DFT results

* Ga4Al2PSb4As (space group P1): PBEsol+D3(BJ) (remark: doubtful: it includes the strain energy of another functional's geometry) enthalpy of mixing ΔH_mix from the R3 end members Ga4Al2PAs5 and Ga4Al2PSb5 0.398 meV atom⁻¹